r2SCAN run on ZnSr₃ (space group P4/mmm), +3% biaxial strain in the (001) plane, other dimensions held finished: mean distance to the nearest neighbour = 3.621 Å, shortest distance from Zn to its first shell of neighbours = 3.454 Å, longest distance from Zn to its first shell of neighbours = 3.454 Å
r2SCAN run on Ga₂Nb₅C₃ (space group R3̄m), on the lattice of V5Ga2C3 finished: mean distance to the nearest neighbour = 2.180 Å, mean distance from the Nb site to its first shell of neighbours = 2.086 Å
r2SCAN run on Hf3FeIr2 (space group P4/mmm), +2.4% biaxial strain in the (001) plane, other dimensions held finished: mean distance to the nearest neighbour = 2.817 Å, shortest distance from Hf to its first shell of neighbours = 2.803 Å, longest distance from Hf to its first shell of neighbours = 3.306 Å
r2SCAN run on Cu₂SrO₃ (space group Cmmm), +2.4% shear strain between [001] and [010] finished: mean distance to the nearest neighbour = 2.016 Å, shortest distance from O to its first shell of neighbours = 1.895 Å, longest distance from O to its first shell of neighbours = 1.967 Å
r2SCAN run on LaY₃Ge₂Mo₂O₁₆ (space group C2), +3% biaxial strain in the (010) plane, other dimensions held finished: mean distance to the nearest neighbour = 1.898 Å, shortest distance from Ge to its first shell of neighbours = 1.796 Å, longest distance from Ge to its first shell of neighbours = 1.810 Å
rev-vdW-DF2 run on manganese triiodide (space group P6₃/mcm), spins up-down-up-down finished: mean distance to the nearest neighbour = 2.760 Å
r2SCAN run on Al3VC2P2 (space group P-3m1), on the lattice of Ti3VC2P2 finished: mean distance to the nearest neighbour = 2.199 Å, mean distance from the Al site to its 3 nearest neighbours = 2.097 Å
r2SCAN run on VZrHfN₂ (space group Cm), on the lattice of HfZrTiN2 finished: mean distance to the nearest neighbour = 2.107 Å, mean distance from the V site to its 3 nearest neighbours = 2.038 Å
r2SCAN run on Hg5ZnS2Te4 (space group P3m1), +2% uniaxial strain along [1-100], other dimensions held finished: mean distance to the nearest neighbour = 2.661 Å, shortest distance from Hg to its first shell of neighbours = 2.553 Å, longest distance from Hg to its first shell of neighbours = 2.843 Å
PBEsol run on Mn₂Mg₂S₃Te (space group Cm), spins up-up-down finished: mean distance to the nearest neighbour = 2.452 Å
r2SCAN run on Sn₃NiRu₂ (space group Cmmm), on the lattice of Fe2NiSn3 finished: mean distance to the nearest neighbour = 2.626 Å, mean distance from the Ru site to its 10 nearest neighbours = 2.678 Å
PBEsol run on HgInAsSe (space group R3m), +1.12% shear strain between [1-100] and [11-20] finished: mean distance to the nearest neighbour = 2.603 Å, shortest distance from Se to its first shell of neighbours = 2.632 Å, longest distance from Se to its first shell of neighbours = 2.706 Å
PBEsol run on Ni₂KSe₂ (space group I4/mmm), on the lattice of KNi2S2 finished: mean distance to the nearest neighbour = 2.478 Å, mean distance from the Se site to its 4 nearest neighbours = 2.309 Å
r2SCAN run on Ir₂RuTiSi₅ (space group P3m1), on the lattice of TiRuNi2Si5 finished: mean distance to the nearest neighbour = 2.373 Å, mean distance from the Ir site to its 8 nearest neighbours = 2.405 Å
r²SCAN+D3(BJ) run on germanium selenide (space group Pmma), on the lattice of GeS finished: mean distance to the nearest neighbour = 2.336 Å, mean distance from the Se site to its 2 nearest neighbours = 2.336 Å
r2SCAN run on AlAu₅NiRu (space group Pmm2), on the lattice of RuNiCu5Al finished: mean distance to the nearest neighbour = 2.530 Å, mean distance from the Au site to its 12 nearest neighbours = 2.570 Å